{"compound": "700 °C-grown Ge with 10^19.8/cm³ Ga doping", "method": "VASP (PBEsol with hybrid band edges)", "remark": "an upper limit", "log10 of the compensating charge density in cm⁻³": 12}
{"compound": "Ta-doped (10^20.61 cm⁻³) WSe2 alloyed with 5% WS2 and grown at 1100 °C with an anion share of 0.8", "method": "VASP (PBEsol)", "remark": "an upper limit", "log10 of the compensating charge density in cm⁻³": 12}
{"compound": "beryllium-doped BP with a dopant concentration of 10^18.5 cm⁻³, annealed at 600 °C after growth at 1000 °C, an anion share of 0 and a hydrogen partial pressure of 10^−1 bar", "method": "VASP (PBEsol)", "remark": "an upper limit", "log10 of the compensating charge density in cm⁻³": 12}
{"compound": "ZnTe, doped with 10^17 cm⁻³ P, grown at 700 °C with anion share 0.5", "method": "Our DFT code (r2SCAN)", "remark": "an upper limit", "log10 of the compensating charge density in cm⁻³": 12}